cubic GeO3Ti | SevenNet-0 (machine-learned potential) | isotropic shear modulus μ (Hill approximation) 89.03 GPa | Hill Young's modulus E_H 233.6 GPa | C11 360.4 GPa | C12 130.7 GPa | C44 75.03 GPa | Voigt-Reuss-Hill Poisson ratio ν_VRH 0.312